Simulation summary

K2SCl4Br2 (I4/m) by PBEsol -> lowest zone-centre optic mode frequency (negative when imaginary) 24.55 cm^-1, mean high-frequency relative permittivity 4.279, zero-frequency electronic refractive index (directional average) 2.069, Δn (ne − no) 0.174
CuBaAs (I4₁md) by PBEsol -> bulk modulus K 58 GPa
La₆GeBi₂Te₃ (C2/m), neutral Ge-on-Te antisite defect (Ge_Te) (site 2 of 2), 36-atom cell by LDA -> electronic density of states near the Fermi level (within about 0.4 eV) 0.313 states/eV per atom
corundum-type gallium(III) oxide by LDA -> calculated band gap 2.7 eV [measured: band gap = 5.1 eV (α, corundum)]
GaAlLu₂Zn₂Se₂Te₆ (P1) by SevenNet-l3i5 (machine-learned potential) -> modulus of rigidity (Hill average) 11.96 GPa, Hill Young's modulus EH 31.23 GPa, highest Γ-point phonon frequency of the simulation cell 309.8 cm^-1, E_mix (ref. ZnLuAlSeTe₃ and ZnLuGaSeTe₃, both P1) 0.023 meV per atom, Voigt-Reuss-Hill Poisson ratio ν_VRH 0.305, polycrystalline longitudinal sound velocity 2.817 km s⁻¹
(100)-oriented IrRuBaGe₂ surface (I4̄m2), 12.8 Å film by PBEsol -> vacuum work function 3.8 eV
wurtzite-derived Zn₂PN₃, Se incorporated on the N sublattice (Se_N) (next to 1 P), 1 in 18 by MS-B86bl -> total spin moment ms of the cell 0.999 μB, maximum spin magnetic moment on a single atom 0.181 μB
Nb₂SrBa₃O₉ (P3̄m1), Rb incorporated on the Ba sublattice (Rb_Ba) (12-fold site), 1 in 9 by DSH -> calculated largest energy gap near the Fermi level 4.159 eV, total spin moment ms of the cell 1 μB, maximum spin magnetic moment on a single atom 0.216 μB
(100)-oriented FrAsSe₃ surface (P2₁), 19.8 Å film by PET-MAD-S 1.6 (machine-learned potential) -> specific surface energy 0.4 J m-2
ZrSiO4 (I41/amd), V substituting for Si, 1 in 8 by HSE06 (remark: doubtful) -> calculated largest energy gap near the Fermi level 2.697 eV [measured: undoped ZrSiO4 (body-centred tetragonal, I41/amd): band gap = 6.5 eV (approximate)]
YWN2 (Pnma) by HISS -> calculated band gap 0.0 eV
W₈Ge₂GaSi₁₃ (Imm2), far pair by optB88-vdW -> electronic density of states near the Fermi level (within about 0.4 eV) 0.207 states/eV per atom